DFT results

When one impact of a neutral 4 eV Xe atom on clean (111)-oriented platinum surface (incident at 45° from the normal, on a line that passes 0.89 Å from Pt at the top and 1.11 Å from Pt at the top, slab at 0 K) is calculated with PBEsol molecular dynamics (remark: not checked against measurements; one trajectory, not a mean), the final kinetic energy of the scattered Xe atom is 1.90 eV and the retained energy fraction of reflected Xe is 47.4 %.
When one impact of a neutral 25 eV Xe atom on pristine (100) facet of TiN (incident along the normal, on a line that passes 1.08 Å from N at the top and 1.12 Å from Ti 0.2 Å below the top, slab at 0 K) is calculated with r2SCAN molecular dynamics (remark: not checked against measurements; one trajectory, not a mean), the final kinetic energy of the scattered Xe atom is 9.99 eV, the retained energy fraction of reflected Xe is 40.0 %, the exit angle of the scattered Xe from the surface normal is 2 degrees and the scattering angle θ of reflected xenon (from the direction of incidence) is 178 degrees.